First-principles data

Task: estimate the DFT (PBEsol) result for Ge3Sn in P-3m1, No. 164 (+0.8% (0001) biaxial strain).
Answer: cell volume per atom 26.0 Å3/atom

Q: What does PBE+D3(BJ) give for CdZnSe2 in P3m1 (+1.5% uniaxial strain along [0001])?
A: The cell volume per atom is 25.9 Å3/atom.